First-principles data

r2SCAN gives Ca2PtAl3 in R-3m a plasma frequency of 5.13 eV, a rms Fermi velocity of 7.11 ×10⁵ m/s, a resistivity times mean free path of 13.9 ×10⁻¹⁶ Ω m², a lowest plasma frequency of 4.97 eV, a highest plasma frequency of 5.20 eV and a resistivity times mean free path along best axis of 13.3 ×10⁻¹⁶ Ω m². r2SCAN gives monoclinic Sc3Cu4Zn2 in C2/m, No. 12 a reflectance (450 nm) of 45 %, a reflectance (550 nm) of 55 %, a reflectance (633 nm) of 67 % and a reflectance (650 nm) of 68 %.